DFT results

Sc₃HfPd₄ (112̄0) surface (R3̄m, #166), slab thickness = 9.3 Å by mTASK => work function 2.89 eV
PtZnIn (1 1 0) surface (F4̄3m, #216), slab thickness = 10.9 Å by DFT-r2SCAN => work function 4.36 eV
MoAl (0 0 1) surface (Fd3̄m, #227), slab thickness = 6.2 Å by DFT-PBEsol => work function 4.03 eV
VTlF₂, (11-20) film, roughly 10 angstroms thick, using the ordered phase's crystallographic axes by DFT-HSE06 => work function 2.77 eV
Sr₅CaZn₆ (0 1 0) surface (Cmmm, #65), slab thickness = 8.0 Å by DFT-HSE06 => work function 2.68 eV
LaZn₂In, (001) film, roughly 8 angstroms thick, using the ordered phase's crystallographic axes by DFT-HSE06 => work function 3.65 eV
MgScHf (1 0 0) surface (P4/nmm, #129), slab thickness = 11.1 Å by r²SCAN+SOC => work function 3.24 eV
Au₅Cu, (010) film, t_film ≈ 8 Å, surface ∥ parent {11-20}_hex, Ag replacing the outermost Au by DFT-r2SCAN => work function 4.23 eV
ZrTi₃S₄Se₄, sheet by DFT-PBEsol => work function 5.45 eV
Ta₄FeRh, (101) film, around 8 angstroms thick, outermost iron swapped out for manganese by DFT-PBEsol => work function 4.43 eV
PtTe₅ (1 0 0) surface (P2/m, #10), slab thickness = 15.3 Å by rVV10 => work function 4.92 eV
LaScCu₄ (101̄0) surface (P6/mmm, #191), slab thickness = 3.7 Å by DFT-PBEsol => work function 4.38 eV